| Crystal | Symmetry | Case | Functional | Formation energy [eV] |
|---|---|---|---|---|
| Na4BeAlSi4O12Cl | #82 | neutral Si_i, 46-atom cell, from the pure elements | GGA-PBEsol | 4.28 |